Simulation summary

Formula, Symmetry, Theory, Result
BaCoN3, No. 12, r2SCAN, magnetic moment 0.00 μB/atom
SrYSn6, No. 123, r2SCAN, intraband plasma frequency 6.05 eV; rms electron group velocity at EF 9.28 ×10⁵ m/s; electrical resistivity times electron MFP 13.3 ×10⁻¹⁶ Ω m²; smallest intraband plasma frequency 6.04 eV; maximum plasma frequency 6.06 eV; electrical resistivity times electron mean free path (ρ·λ) for transport along the best axis 13.0 ×10⁻¹⁶ Ω m²
YAlGeO5, Pbam, HSE06, calculated bandgap 5.95 eV
cesium hexafluorohafnate, No. 164, r2SCAN, n-type DOS effective mass 0.83 m₀; effective conduction band density of states (300 K) 1.9e+19 per cm³; gap to the next-higher conduction band 0.13 eV; hole effective mass 23 m₀; valence band DOS mass 28 m₀; Nv at 300 K 3.7e+21 per cm³